{"compound": "AuCu3-type ScIn3", "method": "DFT-PBEsol", "aggregate compressional wave velocity V_P [km/s]": 3.725, "v_t (polycrystal) [km/s]": 1.921, "Debye temperature from elastic constants [K]": 228.2}
{"compound": "Li2AuSb", "space_group": "F-43m", "method": "PBE+D3(BJ)", "remark": "without LO-TO splitting", "highest optical phonon frequency at Γ [cm^-1]": 323}
{"compound": "Hf2SnGeO8", "space_group": "Cmmm, no. 65", "system": "-1.5% biaxial strain in the (010) plane", "method": "PBE0@PBE", "calculated minimum direct energy gap [eV]": 4.848}
{"compound": "Ba2SrTi3O9", "space_group": "Cmm2, no. 35", "system": "-3.6% biaxial strain in the (010) plane, other dimensions held", "method": "rigid-ion Morse (force field)", "remark": "doubtful", "strain energy per atom [meV atom⁻¹]": 45.39, "mean in-plane normal stress in the tension-positive convention [GPa]": -17.57}
{"compound": "ordered NiGe0.25Si0.75", "space_group": "P21/m, no. 11", "method": "DFT (LDA)", "remark": "doubtful: it includes the strain energy of another functional's geometry", "ΔE_f [eV atom⁻¹]": -0.54}
{"compound": "LaScGa2O6", "space_group": "I-42m", "method": "DFT-HSE06", "calculated minimum direct energy gap [eV]": 4.754}
{"compound": "Be2GaN2Cl", "space_group": "P-6m2", "method": "mBJ", "average electron effective mass [mₑ]": 0.79}
{"compound": "LiAgIn2S4", "space_group": "I-4", "method": "PET-OMAD-S (machine-learned potential)", "ΔE_f [eV atom⁻¹]": -0.69}